Simulation summary

Formula, Space group, Case, Functional, Remark, Result
wurtzite AlN, P63mc, "C on N's site next to Si on Al's site, in its lowest form at each charge", HSE06, not checked against measurements, ε(+/0) − Ev 0.94 eV; pressure coefficient of the energy separation from the VBM up to the (+1/0) level -2 meV/GPa; pressure derivative of the (+1/0) level depth below the conduction-band minimum 46 meV/GPa
the reaction Mo(NH2)(CO)* → Mo(NH)(CO)* + H* on Mo/N-terminated β-Mo2N(001), -, -, harmonic transition-state theory on r2SCAN+rVV10//rev-vdW-DF2, the same calculation in rev-vdW-DF2 missed its lab check on barriers, "log10 k_fwd (s⁻¹) at 200 °C 0.9; log10 k_fwd (s⁻¹) at 300 °C 3.1; log10 k_fwd (s⁻¹) at 400 °C 4.6; lg(k_rev/s⁻¹) at 300 °C, site-normalised, unit coverages 1.5"
surface step CH2CHCH* + O* → CH2CHC* + OH* on the (0001) face of ruthenium, -, -, RPBE//rev-vdW-DF2, not checked against measurements, "reaction energy E_rxn, non-interacting separate adsorbates 0.33 eV"
In-Zn-O in the amorphous phase (In:Zn at. ratio 1:3), -, "Zn atom (neighbours O at 1.92, 1.94 and 1.96 Å; H at 1.63 Å; nearest metal Zn at 2.85 Å; 1.63 Å from the defect) at interstitial H (charge 0; as H on metal; nearest metals Zn at 1.6 Å, Zn at 1.7 Å, Zn at 2.8 Å, In at 2.9 Å and Zn at 3.4 Å)", HSE06 on r2SCAN geometries, a learned potential made the glass; the structure isn't a minimum in HSE06; the isotropic part lacks core polarization; this form is never the stable one in HSE06, ⁶⁷Zn isotropic hf coupling -91.0 MHz; ⁶⁷Zn hyperfine principal value (smallest in magnitude) -76.0 MHz; intermediate-magnitude principal value of the ⁶⁷Zn hyperfine tensor -80.0 MHz; ⁶⁷Zn hyperfine principal value (largest in magnitude) -115 MHz